Computed values

La2Au4Ga3Si in P-4m2, tetragonal, neutral N interstitial, 30-atom host supercell, chemical potentials taken from the elemental phases | PET-MAD-S 1.6 (machine-learned potential) | defect formation energy 0.0 eV
MgRhGa in P31m, neutral Ga vacancy, 27-atom cell, from the pure elements | PET-OMAD-S (machine-learned potential) | defect formation energy 2.1 eV
ordered In0.125Ga0.875Te0.125Se0.875 in P1, triclinic, neutral Se vacancy (site 5 of 7), 32-atom host supercell, chemical potentials taken from the elemental phases | rev-vdW-DF2 | defect formation energy 2.8 eV
ordered In0.75Al0.25As in R3m, rhombohedral, neutral As self-interstitial, 48-atom host supercell, chemical potentials taken from the elemental phases | r²SCAN+D3(BJ)-ATM (remark: doubtful: it includes the strain energy of another functional's geometry) | defect formation energy 2.3 eV
Mg2Pb5S7 in C2/m, monoclinic, neutral S antisite on the Pb site (site 2 of 3), 42-atom host supercell, chemical potentials taken from the elemental phases | r2SCAN | defect formation energy 3.0 eV
Sr4Zn in Pm-3m, cubic, neutral Sr vacancy (12-fold site), strontium-rich, 35 atoms/cell | LDA (remark: doubtful: it includes the strain energy of another functional's geometry) | defect formation energy 1.0 eV
TaIrRh in P63/mmc, hexagonal, neutral Ir antisite on the Ta site, 36-atom host supercell, chemical potentials taken from the elemental phases | PET-OMat-S (machine-learned potential) | defect formation energy 2.5 eV
ordered Ga0.25Al0.75P0.5As0.5 in P3m1, trigonal, neutral As antisite on the P site (next to 4 Al), 32-atom host supercell, chemical potentials taken from the elemental phases | r2SCAN | defect formation energy 0.2 eV
SnGe5Se3Te3 in Cm, neutral Ge vacancy (site 1 of 5), 36-atom cell, from the pure elements | HSE06 (remark: doubtful: it includes the strain energy of another functional's geometry) | defect formation energy 0.8 eV
PdAu2Cu4Sn5 in P3m1, neutral Pd-on-Cu antisite (site 3 of 4), 36-atom cell, from the pure elements | HSE06 (remark: doubtful: it includes the strain energy of another functional's geometry) | defect formation energy -0.5 eV
Mg3AgZn8 in P3m1, neutral Zn vacancy (site 2 of 4), 36-atom cell, from the pure elements | LAK (remark: doubtful: it includes the strain energy of another functional's geometry) | defect formation energy 0.4 eV
half-Heusler NiMnSb, neutral Ni vacancy, 24-atom host supercell, chemical potentials taken from the elemental phases | PBEsol | defect formation energy 1.3 eV